{"formula": "Nb1 P4 Ta3", "sg": "C2, monoclinic", "xc": "GGA-PBE", "ΔE_mix vs. I41md NbP and I41md TaP [meV/atom]": -0.559}